Simulation summary

BaB$_3$N$_3$F$_2$ (No. 150) by the Bethe-Salpeter equation (on r²SCAN's bands) -> BSE binding energy of the lowest singlet exciton 1.156 eV, splitting between the lowest singlet and the lowest bright exciton 0.000 meV, energy difference ΔE between the first non-dark singlet state and the lowest singlet state 0.000 meV, total oscillator strength density of the lowest-lying bright exciton 12.20 per nm³, f$_{osc}$ (first bright exciton, optimal polarization) 18.3 per nm³, energy of the lowest singlet exciton relative to the lowest triplet 110.5 meV
GaAlN$_2$ (No. 26) by the Bethe-Salpeter equation (on r²SCAN's bands) -> BSE binding energy of the lowest singlet exciton 0.144 eV, f$_{osc}$ (first bright exciton, optimal polarization) 1.0 per nm³, total oscillator strength density of the lowest-lying bright exciton 0.32 per nm³, energy difference ΔE between the first non-dark singlet state and the lowest singlet state 0.000 meV, splitting between the lowest singlet and the lowest bright exciton 0.000 meV
CaTiGeO$_5$ (No. 15) by the Bethe-Salpeter equation (on r²SCAN's bands) -> BSE binding energy of the lowest singlet exciton 0.882 eV, splitting between the lowest singlet and the lowest bright exciton 0.000 meV, energy difference ΔE between the first non-dark singlet state and the lowest singlet state 0.000 meV, total oscillator strength density of the lowest-lying bright exciton 2.17 per nm³, f$_{osc}$ (first bright exciton, optimal polarization) 6.5 per nm³, energy of the lowest singlet exciton relative to the lowest triplet 198.2 meV
LuTiTaO$_6$ (No. 14) by the Bethe-Salpeter equation (on r²SCAN's bands) -> BSE binding energy of the lowest singlet exciton 1.020 eV, splitting between the lowest singlet and the lowest bright exciton 415 meV, energy difference ΔE between the first non-dark singlet state and the lowest singlet state 0.000 meV
HgCN$_2$ (No. 14) by the Bethe-Salpeter equation (on r²SCAN's bands) -> BSE binding energy of the lowest singlet exciton 0.536 eV, energy of the lowest singlet exciton relative to the lowest triplet 169.5 meV, energy difference ΔE between the first non-dark singlet state and the lowest singlet state 134 meV
Na$_9$RhSi$_6$O$_{18}$ (No. 7) by the Bethe-Salpeter equation (on r²SCAN's bands) -> BSE binding energy of the lowest singlet exciton 3.016 eV, energy of the lowest singlet exciton relative to the lowest triplet 554.2 meV, energy difference ΔE between the first non-dark singlet state and the lowest singlet state 2604 meV
(As$_2$)(S$_6$)$_2$(As$_4$O$_6$)$_2$ (No. 166) by the Bethe-Salpeter equation (on r²SCAN's bands) -> BSE binding energy of the lowest singlet exciton 1.851 eV, splitting between the lowest singlet and the lowest bright exciton 1381 meV, energy difference ΔE between the first non-dark singlet state and the lowest singlet state 421 meV, energy of the lowest singlet exciton relative to the lowest triplet 978.3 meV
BONH2 (P21/m) by the Bethe-Salpeter equation (on r²SCAN's bands) -> BSE binding energy of the lowest singlet exciton 2.320 eV, energy of the lowest singlet exciton relative to the lowest triplet 229.4 meV, f$_{osc}$ (first bright exciton, optimal polarization) 25.4 per nm³, total oscillator strength density of the lowest-lying bright exciton 8.47 per nm³, energy difference ΔE between the first non-dark singlet state and the lowest singlet state 0.000 meV, splitting between the lowest singlet and the lowest bright exciton 0.000 meV
Rb$_{12}$Th$_6$Se$_{19}$ (No. 2) by the Bethe-Salpeter equation (on r²SCAN's bands) -> BSE binding energy of the lowest singlet exciton 0.844 eV, splitting between the lowest singlet and the lowest bright exciton 812 meV, energy difference ΔE between the first non-dark singlet state and the lowest singlet state 548 meV, total oscillator strength density of the lowest-lying bright exciton 0.09 per nm³, f$_{osc}$ (first bright exciton, optimal polarization) 0.3 per nm³, energy of the lowest singlet exciton relative to the lowest triplet 396.5 meV
CdSe$_2$O$_5$ (No. 15) by the Bethe-Salpeter equation (on r²SCAN's bands) -> BSE binding energy of the lowest singlet exciton 1.243 eV, splitting between the lowest singlet and the lowest bright exciton 0.000 meV, energy difference ΔE between the first non-dark singlet state and the lowest singlet state 0.000 meV, total oscillator strength density of the lowest-lying bright exciton 2.30 per nm³, f$_{osc}$ (first bright exciton, optimal polarization) 6.9 per nm³, energy of the lowest singlet exciton relative to the lowest triplet 524.6 meV
Ba6CoSc2Ta3O18 (R-3m) by the Bethe-Salpeter equation (on r²SCAN's bands) -> BSE binding energy of the lowest singlet exciton 2.393 eV, energy difference ΔE between the first non-dark singlet state and the lowest singlet state 1961 meV, energy of the lowest singlet exciton relative to the lowest triplet 667.6 meV
Sr$_4$Hf$_3$O$_{10}$ (No. 139) by the Bethe-Salpeter equation (on r²SCAN's bands) -> BSE binding energy of the lowest singlet exciton 0.363 eV, energy of the lowest singlet exciton relative to the lowest triplet 2.7 meV, f$_{osc}$ (first bright exciton, optimal polarization) 0.6 per nm³, total oscillator strength density of the lowest-lying bright exciton 0.39 per nm³, energy difference ΔE between the first non-dark singlet state and the lowest singlet state 15 meV, splitting between the lowest singlet and the lowest bright exciton 15 meV
Ca4CoHf6Ti5O27F (P1) by the Bethe-Salpeter equation (on r²SCAN's bands) -> BSE binding energy of the lowest singlet exciton 2.444 eV, energy difference ΔE between the first non-dark singlet state and the lowest singlet state 2387 meV, energy of the lowest singlet exciton relative to the lowest triplet 704.0 meV
orthorhombic CaBr$_2$ by the Bethe-Salpeter equation (on r²SCAN's bands) -> BSE binding energy of the lowest singlet exciton 0.985 eV, splitting between the lowest singlet and the lowest bright exciton 79 meV, energy difference ΔE between the first non-dark singlet state and the lowest singlet state 79 meV, total oscillator strength density of the lowest-lying bright exciton 0.15 per nm³, f$_{osc}$ (first bright exciton, optimal polarization) 0.4 per nm³, energy of the lowest singlet exciton relative to the lowest triplet 44.9 meV
NaWO$_2$N (No. 15), gap: G0W0 by the Bethe-Salpeter equation (on r²SCAN's bands) -> BSE binding energy of the lowest singlet exciton 1.286 eV, splitting between the lowest singlet and the lowest bright exciton 0.000 meV, energy difference ΔE between the first non-dark singlet state and the lowest singlet state 0.000 meV, total oscillator strength density of the lowest-lying bright exciton 6.76 per nm³, f$_{osc}$ (first bright exciton, optimal polarization) 20.3 per nm³, energy of the lowest singlet exciton relative to the lowest triplet 255.1 meV
Mg$_3$ZnO$_4$ (No. 8) by the Bethe-Salpeter equation (on r²SCAN's bands) -> BSE binding energy of the lowest singlet exciton 0.489 eV, f$_{osc}$ (first bright exciton, optimal polarization) 1.9 per nm³, total oscillator strength density of the lowest-lying bright exciton 0.62 per nm³, energy difference ΔE between the first non-dark singlet state and the lowest singlet state 0.000 meV, splitting between the lowest singlet and the lowest bright exciton 0.000 meV
(P$_2$Cl$_2$)(AsCl$_3$)$_4$ (No. 2) by the Bethe-Salpeter equation (on r²SCAN's bands) -> BSE binding energy of the lowest singlet exciton 2.007 eV, energy difference ΔE between the first non-dark singlet state and the lowest singlet state 565 meV, energy of the lowest singlet exciton relative to the lowest triplet 1273.8 meV
Mg11Zn(NO3)2(OH)14F8 (P1) by the Bethe-Salpeter equation (on r²SCAN's bands) -> BSE binding energy of the lowest singlet exciton 3.500 eV, energy of the lowest singlet exciton relative to the lowest triplet 458.4 meV, energy difference ΔE between the first non-dark singlet state and the lowest singlet state 2674 meV
ErBO$_3$ (No. 2) by the Bethe-Salpeter equation (on r²SCAN's bands) -> BSE binding energy of the lowest singlet exciton 0.996 eV, energy of the lowest singlet exciton relative to the lowest triplet 72.4 meV, f$_{osc}$ (first bright exciton, optimal polarization) 0.5 per nm³, total oscillator strength density of the lowest-lying bright exciton 0.17 per nm³, energy difference ΔE between the first non-dark singlet state and the lowest singlet state 185 meV, splitting between the lowest singlet and the lowest bright exciton 185 meV
(Te2S2)(SO3F)2 (P-1) by the Bethe-Salpeter equation (on r²SCAN's bands) -> BSE binding energy of the lowest singlet exciton 0.851 eV, splitting between the lowest singlet and the lowest bright exciton 0.000 meV, energy difference ΔE between the first non-dark singlet state and the lowest singlet state 0.000 meV, total oscillator strength density of the lowest-lying bright exciton 0.62 per nm³, f$_{osc}$ (first bright exciton, optimal polarization) 1.9 per nm³, energy of the lowest singlet exciton relative to the lowest triplet 1497.9 meV
MoO3 (Cm), gap: G0W0 by the Bethe-Salpeter equation (on r²SCAN's bands) -> BSE binding energy of the lowest singlet exciton 0.886 eV, splitting between the lowest singlet and the lowest bright exciton 0.000 meV, energy difference ΔE between the first non-dark singlet state and the lowest singlet state 0.000 meV, total oscillator strength density of the lowest-lying bright exciton 1.35 per nm³, f$_{osc}$ (first bright exciton, optimal polarization) 4.0 per nm³, energy of the lowest singlet exciton relative to the lowest triplet 323.1 meV
CuScGaF$_7$ (No. 2) by the Bethe-Salpeter equation (on r²SCAN's bands) -> BSE binding energy of the lowest singlet exciton 2.346 eV, energy difference ΔE between the first non-dark singlet state and the lowest singlet state 1085 meV, energy of the lowest singlet exciton relative to the lowest triplet 690.8 meV
RbCdCl$_3$ (No. 62), gap: G0W0 by the Bethe-Salpeter equation (on r²SCAN's bands) -> BSE binding energy of the lowest singlet exciton 0.814 eV, splitting between the lowest singlet and the lowest bright exciton 0.000 meV, energy difference ΔE between the first non-dark singlet state and the lowest singlet state 0.000 meV, total oscillator strength density of the lowest-lying bright exciton 0.70 per nm³, f$_{osc}$ (first bright exciton, optimal polarization) 2.1 per nm³, energy of the lowest singlet exciton relative to the lowest triplet 358.8 meV
KAcS$_2$ (No. 227) by the Bethe-Salpeter equation (on r²SCAN's bands) -> BSE binding energy of the lowest singlet exciton 0.400 eV, energy of the lowest singlet exciton relative to the lowest triplet 80.2 meV, energy difference ΔE between the first non-dark singlet state and the lowest singlet state 121 meV, splitting between the lowest singlet and the lowest bright exciton 147 meV